{"formula": "MnFe2Al3", "sg": "P4/mmm", "xc": "N12", "calculated band gap [eV]": 0.0}